Simulation summary

formula; symmetry; case; method; remark; result
bismuth rhodium fluoride BiRhF6; R-3; -; RPA@r²SCAN; doubtful: it includes the strain energy of another functional's geometry; formation energy from the elements -1.99 eV per atom
SrPdCu4; P-6m2; -; optB88-vdW; -; DOS near EF (about ±0.2 eV) 0.279 states/eV per atom
hcp gold; -; -; r²SCAN; -; minimum optical phonon frequency ω_min at the Γ point (imaginary modes negative) 33.74 cm^-1
SrLa; P4/nmm; -; MACE-MPA-0 (machine-learned potential); -; minimum optical phonon frequency ω_min at the Γ point (imaginary modes negative) 47.85 cm^-1
Hg4STe3; R3m; -; PET-OMat-S (machine-learned potential); without LO-TO splitting; highest optical phonon frequency at Γ 222 cm^-1
Zn4S2SeTe; Pm; uniaxial strain ∥ [100]: -0.8%; r²SCAN; without LO-TO splitting; highest optical phonon frequency at Γ 313 cm^-1
silver tetracyanoborate; P-43m; -; MS0; -; formation energy from the elements 0.29 eV per atom
Cd3HgZn2Se6; P3m1; -; Stillinger-Weber (force field); -; "elastic stiffness c44 21.97 GPa; ν (Hill average) 0.296; longitudinal sound velocity vl (polycrystalline) 3.923 km s⁻¹; S-wave velocity of the polycrystalline material 2.112 km s⁻¹; elastic Debye temperature θD 237.1 K"